First-principles data

crystal  symmetry  case  method  remark  result  expt.
Ba2PdGe  Amm2  -  SCAN+rVV10  -  calculated band gap 0.00 eV  -
AuAgCl6  R-3  -  HSE06  without LO-TO splitting  highest zone-center phonon 328 cm⁻¹  -
ordered Sn0.375Si0.625  R3m  at a pressure of 4 GPa  r²SCAN  -  lowest optical phonon at the zone centre (negative if imaginary) 48.30 cm⁻¹  -
Fe2Pd4CuPt  Cmmm  at a pressure of 16 GPa  HSE06  -  calculated band gap 0.00 eV  -
Sn3Si6C  Imm2  +3% biaxial strain in the (001) plane  PET-OMat-S (machine-learned potential)  -  lowest optical phonon at the zone centre (negative if imaginary) -137.1 cm⁻¹  -
TiSnO4  Cmmm  same cell size and shape as HfSnO4  HSE06  -  calculated band gap 2.97 eV  -
Ca2Sc2O5  C2/m  -  r²SCAN  doubtful  hole mass (harmonic mean over directions) 1.447 m_e  -
LiAg3HfSe4  P-43m  -  SevenNet-l3i5+D3(BJ) (machine-learned potential)  -  volume 25.0 Å³ per atom  -
Sn2SiS3Se3  P3m1  -  LDA  -  volume 22.0 Å³ per atom  -
anti-CdI2-type Ti2O  -  uniaxially strained by -1% along [1-100]  OFR2  -  density of states within about 0.2 eV of the Fermi level 0.342 states/eV per atom; mean Fermi velocity 4.067 10⁵ m/s; energy relative to the unstrained cell 1.178 meV/atom; uniaxial stress, positive in tension -2.974 GPa  -
IrPt5  C2/m  -  PET-MAD-S 1.6 (machine-learned potential)  without LO-TO splitting  highest zone-center phonon 189 cm⁻¹  -
lithium niobate-type TiFeO3  -  -  MS1  doubtful: it includes the strain energy of another functional's geometry  formation energy -2.34 eV per atom  TiFeO3 (ilmenite, R-3): formation enthalpy -297.9 kcal/mol (298 K)
BaSr3SbBr5  Imm2  -  r²SCAN  -  mean distance from Ba to its 6 nearest neighbours 3.358 Å  -
Sn3NbS2Se3  P3m1  -  r2SCAN+rVV10  without LO-TO splitting  highest zone-center phonon 356 cm⁻¹  -
ZrNb2Se4Te2  P3m1  -  TM  -  calculated band gap 0.00 eV  -
SnSb2Te4  R-3m  -  r2SCAN+SOC  doubtful: it includes the strain energy of another functional's geometry  formation energy -0.16 eV per atom  formation enthalpy -143.6 kJ/mol, or -0.2126 eV/atom (298 K, EMF measurements)
Y3Ir2Pd  P4/mmm  -  r²SCAN  -  volume 20.4 Å³ per atom  -
RbLiZnTe2  P3m1  -  SevenNet-l3i5 (machine-learned potential)  -  lowest optical phonon at the zone centre (negative if imaginary) 44.34 cm⁻¹  -
CsSrH2F  P4/mmm  +3% biaxial strain parallel to (001), zero out-of-plane strain  r²SCAN  -  lowest optical phonon at the zone centre (negative if imaginary) 28.31 cm⁻¹; mean electronic relative permittivity 2.679; long-wavelength refractive index (mean over directions) 1.637; birefringence (extraordinary less ordinary index) -0.020  -
Pd5Mg  P-62m  -  PBEsol  -  Drude plasma energy (mean over directions) 3.916 eV; Drude plasma energy (in the basal plane) 4.045 eV; Drude plasma energy (along c) 3.645 eV; resistivity times mean free path, ρλ (mean over directions) 11.77 10⁻¹⁶ Ω m²; resistivity times mean free path, ρλ (in the basal plane) 11.44 10⁻¹⁶ Ω m²; resistivity times mean free path, ρλ (along c) 12.50 10⁻¹⁶ Ω m²  -
Pt3Zn5  Cmmm  -  LDA  -  density of states within about 0.2 eV of the Fermi level 0.259 states/eV per atom  -
ordered LaAl0.25Ga0.75  Cm  +2% equibiaxial strain in (001)  r²SCAN  -  longest distance from Ga to its first shell of neighbours 2.675 Å; strain normal to the (001) plane -1.674 %  -
SrGa2S2Se2  Cccm  -  HSE06+BSE  -  refractive index at 589 nm with excitons 2.556  -
SnS2  R-3m  same cell size and shape as ZrS2  r2SCAN+rVV10  -  lowest optical phonon at the zone centre (negative if imaginary) 200.6 cm⁻¹  -